Calculated properties

r2SCAN+rVV10 gives the band of the antisymmetric deformation of CH3 bonded to In (4 modes per cell) at the reacting site after the step Hf-O-H* + InMe3 → Hf-O-InMe2* + CH4 (earlier: HfCl4 binds at O-H and loses Cl as HCl, then H2O replaces the grafted group's Cl with OH, releasing HCl (three times)) on α-cristobalite SiO₂(101) surface with 4.9 single silanol groups per nm² (A_cell = 1.6 nm²) (remark: not checked against measurements; the product may have lower forms) an infrared intensity (per cell, field normal to the surface) of 0.6 km/mol.